BEEF-vdW on rev-vdW-DF2 geometries gives an ordered monolayer of the carboxylic acid C12H22O2 (R-COOH → RCOO* + ½ H2, R = undec-10-enyl) on bare TiN(100) (4.48 molecules per nm², 2 per cell) (remark: this kind of calculation missed its lab check; such changes were mostly too negative) a ΔWF upon coating of 0.58 eV.

rev-vdW-DF2 predicts that the surface step CH<sub>3</sub>NC(CH<sub>3</sub>)NCH* + O* → CH<sub>3</sub>NC(CH<sub>3</sub>)NC* + OH* on the (0001) face of cobalt (remark: not checked against measurements) has a reaction energy at infinite separation of the adsorbed species of 0.13 eV.